First-principles data

At the r2SCAN meta-GGA level, LaRhS3 (lanthanum rhodium sulfide) (Pnma) shows a Pugh's ductility index (B/G) of 2.15, a v_l of 5.30 km/s, a transverse wave speed c_T of 2.84 km/s, a Debye-averaged speed of sound of 3.17 km/s, a T_Debye of 351 K and a κ_L,min of 0.84 W/(m K).

At the r2SCAN meta-GGA level, SmOs2B2 (samarium osmium boride) (Fddd) (remark: metallic, and in good metals electrons carry most of the heat) shows a Pugh's ductility index (B/G) of 3.21, a v_l of 4.89 km/s, a transverse wave speed c_T of 2.29 km/s, a Debye-averaged speed of sound of 2.58 km/s, a T_Debye of 313 K and a κ_L,min of 0.87 W/(m K).

According to r2SCAN meta-GGA, AuZnAl4 intermetallic (P4/mmm) (remark: metallic, and in good metals electrons carry most of the heat) has a Pugh's ductility index (B/G) of 1.94, a v_l of 5.37 km/s, a transverse wave speed c_T of 2.97 km/s, a Debye-averaged speed of sound of 3.30 km/s, a T_Debye of 378 K and a κ_L,min of 0.93 W/(m K).

According to r2SCAN meta-GGA, CaPdCu2Ga4 intermetallic (R-3m) (remark: metallic, and in good metals electrons carry most of the heat) has a Pugh's ductility index (B/G) of 2.21, a v_l of 4.35 km/s, a transverse wave speed c_T of 2.31 km/s, a Debye-averaged speed of sound of 2.58 km/s, a T_Debye of 298 K and a κ_L,min of 0.75 W/(m K).

According to r2SCAN meta-GGA, HfTiRuIr intermetallic (F-43m) (remark: metallic, and in good metals electrons carry most of the heat) has a Pugh's ductility index (B/G) of 5.70, a v_l of 4.43 km/s, a transverse wave speed c_T of 1.67 km/s, a Debye-averaged speed of sound of 1.90 km/s, a T_Debye of 224 K and a κ_L,min of 0.68 W/(m K).

At the r2SCAN meta-GGA level, ZrNi2Ga3 (P6/mmm) (remark: metallic, and in good metals electrons carry most of the heat) shows a Pugh's ductility index (B/G) of 1.78, a v_l of 5.78 km/s, a transverse wave speed c_T of 3.28 km/s, a Debye-averaged speed of sound of 3.65 km/s, a T_Debye of 446 K and a κ_L,min of 1.2 W/(m K).

At the r2SCAN+rVV10 level, Cs2SnSe3 (cesium tin selenide) (C2/m) shows a Pugh's ductility index (B/G) of 2.94, a v_l of 2.21 km/s, a transverse wave speed c_T of 1.07 km/s, a Debye-averaged speed of sound of 1.20 km/s, a T_Debye of 105 K and a κ_L,min of 0.21 W/(m K).

According to r2SCAN meta-GGA, MgAs2 (I4122) has a Pugh's ductility index (B/G) of 2.08, a v_l of 4.18 km/s, a transverse wave speed c_T of 2.26 km/s, a Debye-averaged speed of sound of 2.53 km/s, a T_Debye of 260 K and a κ_L,min of 0.58 W/(m K).